[rev-vdW-DF2] MoOI2 adsorbed on Si-terminated tetragonal MoSi2(112) (remark: some starts fell apart, so it may be short-lived): d(Mo_ads–Si_surf), shortest = 2.47 Å, minimum Mo(ads)-Mo(surf) bond distance = 3.11 Å, d(I_ads–Si_surf), shortest = 2.67 Å, d(O_ads–Si_surf), shortest = 1.66 Å, d(O_ads–Mo_surf), shortest = 2.31 Å, Mo–I bond length in the adsorbate = 2.85 Å